Simulation summary

hydroxylated (0001) surface of wurtzite ZnO with 5.6 bridging OH groups per nm², Cl atom (bonded to 2 Zn of the surface) of reacted Cl2 (split into Cl (on Zn) and Cl (on O and Zn)), 0.92 nm⁻² coverage
functional: r²SCAN+rVV10
remark: the slab has an unscreened polarization field; other products may be lower
min. Cl-Zn bond length (to surface): 2.49 angstrom
Cl-Zn bond length to surface (max): 2.50 angstrom
Δz above the uppermost heavy atom of the adsorbate-free surface: 0.7 angstrom